compound & space group & system & functional & calculated energy band gap [eV] \\
\hline
Ti$_{2}$Se & C2/m & - & hybrid DFT (HSE06) & 0.00 \\
TaNb$_{3}$Ru & Cm & - & DFT (r2SCAN) & 0.00 \\
ordered In$_{0.4}$Al$_{0.6}$P$_{0.6}$As$_{0.4}$(010) & Cm & 8.1 Å film & hybrid DFT (HSE06) & 1.94 \\
ordered In$_{0.5}$Ga$_{0.5}$Bi(110) & C2/m & 12.8 Å film & hybrid DFT (HSE06) & 0.00 \\